DFT results

crystal & symmetry & system & method & surface energy σ [J m⁻²] \\
\hline
Zn$_{16}$(O$_2$)$_2$(OH)$_{15}$F$_{13}$ (010) surface & No. 1 & - & DFT (r2SCAN) & 0.42 \\
SrCu$_2$Si (110) surface & No. 63 & - & DFT (r2SCAN) & 1.03 \\
Ti$_3$BN (301) surface & No. 62 & - & DFT (r2SCAN) & 2.64 \\
SrLaSiO3N & Pnma & (101) surface & DFT (r2SCAN) & 1.06 \\
TaNb3N5 & Cm & (010) surface & DFT-PBEsol & 1.46 \\
Nb$_9$O$_{21}$(PO$_4$) & No. 5 & (100) surface plane & DFT (r2SCAN) & 0.98 \\
ordered Cd$_{0.5}$Zn$_{0.5}$Te (001) surface & No. 115 & - & DFT (r2SCAN) & 0.36 \\
AgCuCdSiSe$_4$ (103) surface & No. 82 & - & DFT (r2SCAN) & 0.38 \\